Formula & Space group & Case & Functional & Remark & γ$_{surf}$ [J m⁻²] \\
\hline
SrHSBr(11$\bar{2}$0) & P6$_{3}$mc, No. 186 & thickness t = 7.0 Å & HSE12s & doubtful: it includes the strain energy of another functional's geometry & 0.34 \\
LaAg$_{2}$Si$_{2}$ (lanthanum silver silicide) & I4/mmm, No. 139 & (1 0 0) face, thickness t = 8.5 Å & r2SCAN meta-GGA & - & 1.39 \\
TiW$_{2}$NbO$_{8}$ (titanium tungsten niobium oxide) & Cmm2, No. 35 & (0 1 0) face, thickness t = 10.3 Å & r2SCAN meta-GGA & - & 1.37 \\
SrV$_{3}$O$_{8}$ (strontium vanadium oxide) & C2/m, No. 12 & (1 1 0) face, thickness t = 4.7 Å & rev-vdW-DF2+SOC & doubtful: it includes the strain energy of another functional's geometry & 0.53 \\
Mg4ZrAg5 & P4/mmm & (110) surface, 6.8 Å film & PET-OMat-S (machine-learned potential) & - & 0.89 \\
K1 P3 Zn4 & R$\bar{3}$m, no. 166 & (11$\bar{2}$0) surface plane, thickness t = 10.0 Å & HSE06 hybrid DFT & - & 0.51 \\
Sc6Zr2Ag & P-62m & (10-10) surface, 14.6 Å film & HSE06 hybrid DFT & doubtful: it includes the strain energy of another functional's geometry & 1.55 \\
intermetallic Mg$_{3}$PtAu$_{2}$(1 1 0) & P4/mmm, No. 123 & thickness t = 4.5 Å & HSE06 hybrid DFT & doubtful: it includes the strain energy of another functional's geometry & 1.00 \\
CsRbPdSe$_{2}$ (cesium rubidium palladium selenide) & Imm2, No. 44 & (0 1 0) face, thickness t = 7.6 Å & PET-OMAD-S (machine-learned potential) & - & 0.35 \\
Y$_{2}$PdGe (yttrium palladium germanide) & Amm2, No. 38 & (0 1 0) face, thickness t = 11.6 Å & HSE12 & doubtful: it includes the strain energy of another functional's geometry & 1.44 \\
intermetallic MgPd$_{5}$Zn$_{2}$(1 0 0) & I4/mmm, No. 139 & thickness t = 10.2 Å & HSE06 hybrid DFT & doubtful: it includes the strain energy of another functional's geometry & 1.35 \\
Zr2N2O & I4/mmm & (100) surface, 6.0 Å film & SevenNet-l3i5 (machine-learned potential) & - & 0.91 \\
intermetallic Ca$_{5}$Mg(11$\bar{2}$0) & P$\bar{6}$m2, No. 187 & thickness t = 7.6 Å & r2SCAN meta-GGA & - & 0.51 \\
MgHgS2 & Cm & (010) surface, 3.8 Å film & r2SCAN meta-GGA & - & 0.35 \\
LaRhAsO(1 0 0) & P4/nmm, No. 129 & thickness t = 4.1 Å & HSE06 hybrid DFT & doubtful: it includes the strain energy of another functional's geometry & 1.00 \\
orthorhombic GdTiO$_{3}$(0 0 1) & - & thickness t = 10.7 Å & MACE-MPA-0 (machine-learned potential) & - & 1.05 \\
Ga$_{2}$GeBi(1 1 0) & I$\bar{4}$2d, No. 122 & thickness t = 8.5 Å & r²SCAN+SOC & doubtful: it includes the strain energy of another functional's geometry & 0.52 \\
intermetallic IrCo$_{2}$Cu$_{2}$Al$_{5}$(0 1 0) & C2/m, No. 12 & thickness t = 4.0 Å & DFT (PBEsol) & - & 1.86 \\
HgZn$_{4}$Se$_{2}$Te$_{3}$(11$\bar{2}$0) & R3m, No. 160 & thickness t = 8.5 Å & AM05 & doubtful: it includes the strain energy of another functional's geometry & 0.23 \\
intermetallic Ca$_{3}$Au$_{9}$Sn$_{2}$(0 1 0) & C2/m, No. 12 & thickness t = 10.4 Å & DFT (PBEsol) & - & 0.98 \\
intermetallic TiPd$_{2}$Sn(1 0 0) & I4/mmm, No. 139 & thickness t = 4.3 Å & HSE06 hybrid DFT & doubtful: it includes the strain energy of another functional's geometry & 1.46 \\
Cs$_{2}$Ge$_{3}$Te$_{5}$(0 1 0) & C2/m, No. 12 & thickness t = 4.3 Å & r2SCAN meta-GGA & - & 0.16 \\
SrLaO$_{4}$ (strontium lanthanum oxide) & Cm, No. 8 & (0 1 0) face, thickness t = 6.1 Å & r²SCAN+D3(BJ)-ATM & - & 0.92 \\
intermetallic ZrV$_{4}$Ru$_{5}$(1 1 0) & P4/mmm, No. 123 & thickness t = 6.3 Å & DFT (PBEsol) & - & 2.65 \\
Hf2MnIr & P4/mmm & (110) surface, 11.2 Å film & DFT-LDA & doubtful: it includes the strain energy of another functional's geometry & 2.85 \\
intermetallic Ti$_{3}$Sn(0 1 0) & Cmcm, No. 63 & thickness t = 5.2 Å & r²SCAN+D3(BJ) & - & 2.04 \\
LaCo$_{2}$P$_{2}$ (lanthanum cobalt phosphide) & P4/nmm, No. 129 & (1 0 0) face, thickness t = 8.0 Å & PET-OMat-S (machine-learned potential) & - & 1.08 \\
HfCo6Zn5 & Cmmm & (010) surface, 18.2 Å film & BEEF-vdW & doubtful: it includes the strain energy of another functional's geometry & 1.76 \\
Ga3Al2Sb5 & C2 & (100) surface, 19.4 Å film & SOGGA & doubtful: it includes the strain energy of another functional's geometry & 0.73 \\
intermetallic ScPd$_{2}$Sn(10$\bar{1}$0) & P6$_{3}$/mmc, No. 194 & thickness t = 11.6 Å & PET-MAD-S 1.6 (machine-learned potential) & - & 1.65 \\
Ti$_{2}$Co$_{3}$Ge (titanium cobalt germanide) & P6$_{3}$/mmc, No. 194 & (10$\bar{1}$0) face, thickness t = 12.5 Å & DFT (PBEsol) & - & 2.84 \\
La$_{2}$SbO$_{2}$(1 0 1) & I4/mmm, No. 139 & thickness t = 7.7 Å & HSE06 hybrid DFT & doubtful: it includes the strain energy of another functional's geometry & 0.68 \\